First-principles data

Task: estimate the EAM (force field) result for Ta₃Pd₂ (No. 139) (+2% biaxial strain in (001), no Poisson relaxation).
Answer: energy relative to the unstrained structure 15.19 meV per atom and mean in-plane stress (negative in compression) 6.728 GPa

Q: What does HSE06 give for CdHg₄Se₃Te₂ (No. 44) (-0.8% biaxial strain parallel to (001))?
A: The energy relative to the unstrained structure is 0.570 meV per atom and the mean in-plane stress (negative in compression) is -0.355 GPa.

Task: estimate the r²SCAN result for SnC (No. 156) (+2.4% biaxial strain in (0001), no Poisson relaxation).
Answer: energy relative to the unstrained structure 19.44 meV per atom and mean in-plane stress (negative in compression) 7.628 GPa

Q: What does MS1 give for ZrTiPt2Si2 (P-4m2) (-0.8% biaxial strain in the (100) plane)?
A: The energy relative to the unstrained structure is 2.180 meV per atom and the mean in-plane stress (negative in compression) is -2.414 GPa.

Q: What does MACE-MPA-0 (machine-learned potential) give for SrRu2S4O2 (C2) (+1% biaxial strain in the (001) plane) (remark: doubtful: it relaxed to a cell whose proportions differ from the given one's by over 8%)?
A: The energy relative to the unstrained structure is 0.267 meV per atom and the mean in-plane stress (negative in compression) is 0.261 GPa.

Q: What does rVV10 give for Ge₅SnS₅Te (No. 156) (-2.4% biaxial strain parallel to (0001))?
A: The energy relative to the unstrained structure is 4.676 meV per atom and the mean in-plane stress (negative in compression) is -1.375 GPa.

Q: What does SevenNet-l3i5+D3(BJ) (machine-learned potential) give for Ge₂SSe₃ (No. 8) (-3.6% biaxial strain parallel to (001))?
A: The energy relative to the unstrained structure is 14.25 meV per atom and the mean in-plane stress (negative in compression) is -2.491 GPa.

Q: What does PBEsol give for Cs₂GeP₂ (No. 72) (-3.6% biaxial strain in (100), no Poisson relaxation)?
A: The energy relative to the unstrained structure is 17.95 meV per atom and the mean in-plane stress (negative in compression) is -2.610 GPa.

Task: estimate the CHGNet 0.3.0 (machine-learned potential) result for CuInSSe (I212121) (-2.25% uniaxial strain along [001], other dimensions held).
Answer: energy relative to the unstrained structure 2.107 meV per atom and uniaxial stress (tension positive) -1.271 GPa

Task: estimate the PET-MAD-S 1.6 (machine-learned potential) result for Cu₂ZnSnSe₃Te (No. 8) (+1.2% biaxial strain parallel to (001)).
Answer: energy relative to the unstrained structure 1.466 meV per atom and mean in-plane stress (negative in compression) 0.771 GPa

Q: What does PBEsol give for Mg3SSe2 (Immm) (-1% biaxial strain in the (001) plane)?
A: The energy relative to the unstrained structure is 1.869 meV per atom and the mean in-plane stress (negative in compression) is -1.538 GPa.

Task: estimate the r2SCAN+D4 result for Zn₂GaPN₄ (No. 82) (+3% biaxial strain parallel to (001)).
Answer: energy relative to the unstrained structure 14.22 meV per atom and mean in-plane stress (negative in compression) 7.000 GPa